According to PBEsol, ZrTaCoSi2 (space group I-4m2) has a net magnetic moment μ of 0.31 μB per atom.
According to PBEsol, MnPt2Pd8 (space group C2/m, no. 12) (spins ferromagnetic) has a net magnetic moment μ of 0.42 μB per atom.
At the r2SCAN level, Fe7Co3PdNi3 (space group P4mm, no. 99) (+5.4% shear strain between [001] and [100]) shows a net magnetic moment μ of 1.97 μB per atom.
At the HSE06 level, PdCo3Au3In5 (space group P3m1, no. 156) shows a net magnetic moment μ of 0.46 μB per atom.